Crystal & Space group & System & experiment & Method & Remark & Result \\
\hline
Zn2CaP2 & P-3m1 & under biaxial strain of +1.5% in the (11-20) plane, other dimensions fixed & - & PBEsol & doubtful & mean electronic relative permittivity 11.39; long-wavelength refractive index (mean over directions) 3.376 \\
fluorite-type SrCl2 & Fm-3m & +2.25% shear strain between [110] and [001] & unstrained SrCl2 (Fm-3m): refractive index 1.65 (at 589 nm); unstrained SrCl2 (fluorite, Fm-3m): electronic permittivity 2.72 (low temperature) & PBE+D3(BJ) & - & mean electronic relative permittivity 2.877; long-wavelength refractive index (mean over directions) 1.696 \\
hafnium monocarbide (HfC) & P6_3mc & - & - & PBE & doubtful & mean electronic relative permittivity 14.26 \\
LaLiO2 & P4/mmm & - & - & PBE+D3(BJ) & doubtful & mean electronic relative permittivity 4.730; long-wavelength refractive index (mean over directions) 2.175 \\